Calculated properties

GaAl2B2N5(010) slab in Imm2, no. 44, 21.4-Å-thick slab
functional: sX-LDA
electron affinity: 2.06 eV

FeSbSe in P21/c, (010) surface, 12.1 Å film
functional: WC
electron affinity: 4.43 eV

RbHgBiBr6(11-20) slab in P312, no. 149, 11.0-Å-thick slab
functional: r²SCAN
electron affinity: 3.81 eV

Pb3S2Se in P21/m, (100) surface, 14.6 Å film
functional: MGGAC
electron affinity: 3.89 eV